Computed values

formula  symmetry  system  theory  remark  result
rhombohedral lithium chloride (LiCl)  R-3m  S replacing Cl (S$_\text{Cl}$), doped with 6.25% sulfur and biaxially strained by +1% in the (111) plane  DFT-PBEsol  -  cell spin magnetic moment 1 μB; largest single-site spin moment (m$_{max}$) 0.534 μB
GeBiSb3Se7  P3m1  neutral Se-on-Sb antisite (site 3 of 3), 36-atom cell  DFT-r2SCAN  doubtful: the moment doesn't fit the electron count, so bands are partly filled on this k-mesh  cell spin magnetic moment 0.740 μB; largest single-site spin moment (m$_{max}$) 0.041 μB
HfTi2VO8  Pm  neutral O vacancy (site 8 of 8), 24-atom cell  DFT-r2SCAN  -  cell spin magnetic moment 2 μB; largest single-site spin moment (m$_{max}$) 0.975 μB
anhydrite (CaSO4)  Cmcm  Y substituting for Ca, 1 in 8  DFT-PBEsol  -  cell spin magnetic moment 0.926 μB; largest single-site spin moment (m$_{max}$) 0.311 μB
trigonal ScGe$_2$SbTe$_5$  P3m1  neutral Te-on-Sb antisite defect (Te$_\text{Sb}$), 36-atom supercell  rev-vdW-DF2  doubtful  cell spin magnetic moment 0.331 μB; largest single-site spin moment (m$_{max}$) 0.063 μB
wurtzite lithium bromide  -  neutral Br vacancy defect (Vac$_\text{Br}$), 36-atom supercell  r²SCAN+rVV10  -  cell spin magnetic moment 1 μB; largest single-site spin moment (m$_{max}$) 0.027 μB
wurtzite aluminium nitride  -  C replacing N (C$_\text{N}$), (0001)-oriented, in-plane biaxial strain of +2.4%, 1 of 24 sites doped  DFT-PBEsol  -  cell spin magnetic moment 1 μB; largest single-site spin moment (m$_{max}$) 0.327 μB
Ruddlesden–Popper Ba$_3$Zr$_2$O$_7$  -  neutral O vacancy defect (Vac$_\text{O}$) (site 2 of 3), 24-atom supercell  DFT-PBE  doubtful  cell spin magnetic moment 0.109 μB; largest single-site spin moment (m$_{max}$) 0.004 μB
tetragonal hafnium zirconate (HfZrO$_4$)  P-4m2  neutral Hf vacancy defect (Vac$_\text{Hf}$), 24-atom supercell  AM05  -  cell spin magnetic moment 4 μB; largest single-site spin moment (m$_{max}$) 0.658 μB
tetragonal sodium hydride (NaH)  I4/mmm  Ba replacing Na (Ba$_\text{Na}$), (001)-oriented, in-plane biaxial strain of +1%, 1 of 16 sites doped  DFT-r2SCAN  doubtful  cell spin magnetic moment 1 μB
tetragonal magnesium aluminum oxide (MgAl$_2$O$_4$)  I4$_1$/amd  Na replacing Mg (Na$_\text{Mg}$), sublattice concentration 1/4  DFT-PBE  -  cell spin magnetic moment 0.998 μB; largest single-site spin moment (m$_{max}$) 0.172 μB
SrAgSeF  P4/nmm  As substituting for Se, 12.5% As  DFT-PBE  doubtful  cell spin magnetic moment 0.333 μB; largest single-site spin moment (m$_{max}$) 0.079 μB
trigonal Ga$_3$PAsSb  P3m1  neutral Ga vacancy defect (Vac$_\text{Ga}$) (next to 3 As and 1 Sb), 24-atom supercell  DFT-PBE  doubtful  cell spin magnetic moment 0.177 μB; largest single-site spin moment (m$_{max}$) 0.016 μB
tetragonal Mg$_2$SnSiN$_4$  I-4  C replacing N (C$_\text{N}$), sublattice concentration 1/16  DFT-PBE  -  cell spin magnetic moment 0.999 μB; largest single-site spin moment (m$_{max}$) 0.336 μB
Al4PAs3  Amm2  neutral Al vacancy (next to 4 As), 64-atom cell  DFT-r2SCAN  doubtful  cell spin magnetic moment 3 μB
Al3NPAs  P3m1  Se substituting for As (site 2 of 2), 1 in 8  WC  doubtful: the moment doesn't fit the electron count, so bands are partly filled on this k-mesh  cell spin magnetic moment 0.773 μB; largest single-site spin moment (m$_{max}$) 0.109 μB
boron nitride (BN)  -  Si replacing B (Si$_\text{B}$) in a sheet, in-plane biaxial strain ε = +1.6%, substitution fraction 1/16  DFT (LDA)  -  cell spin magnetic moment 1 μB; largest single-site spin moment (m$_{max}$) 0.755 μB
monoclinic Mg$_4$ZnO$_5$  C2/m  Cu replacing Mg (Cu$_\text{Mg}$) (site 2 of 2), sublattice concentration 1/20  DFT-PBE  -  cell spin magnetic moment 0.999 μB; largest single-site spin moment (m$_{max}$) 0.585 μB
orthorhombic tungstic oxide (WO$_3$)  Pmmn  Ta replacing W (Ta$_\text{W}$), (100)-oriented, in-plane biaxial strain of -1%, 1 of 8 sites doped  DFT (LDA)  doubtful  cell spin magnetic moment 0.006 μB; largest single-site spin moment (m$_{max}$) 0.002 μB
rhombohedral Ge$_2$SiN$_4$  R3m  In replacing Si (In$_\text{Si}$) (6-fold site), sublattice concentration 1/4  DFT-PBEsol  doubtful  cell spin magnetic moment 0.487 μB; largest single-site spin moment (m$_{max}$) 0.051 μB
orthorhombic zinc metasilicate (ZnSiO$_3$)  Imm2  Al replacing Zn (Al$_\text{Zn}$), doped with 16.7% aluminum  DFT-PBE  doubtful: the moment doesn't fit the electron count, so bands are partly filled on this k-mesh  cell spin magnetic moment 0.843 μB; largest single-site spin moment (m$_{max}$) 0.143 μB
beta-trisilicon tetranitride  -  Al replacing Si (Al$_\text{Si}$), sublattice concentration 1/12  mBJ  doubtful  cell spin magnetic moment 0.983 μB
beta-gallium(II) selenide  P6$_3$/mmc  Ge replacing Ga (Ge$_\text{Ga}$), (0001)-oriented, in-plane biaxial strain of -0.8%, 1 of 16 sites doped  PBE+D3  doubtful: the moment doesn't fit the electron count, so bands are partly filled on this k-mesh  cell spin magnetic moment 0.556 μB; largest single-site spin moment (m$_{max}$) 0.088 μB
tetragonal Ba$_2$ZrSnO$_6$  P4/mmm  neutral Sn vacancy defect (Vac$_\text{Sn}$), 40-atom supercell  DFT-PBE  -  cell spin magnetic moment 4 μB; largest single-site spin moment (m$_{max}$) 0.339 μB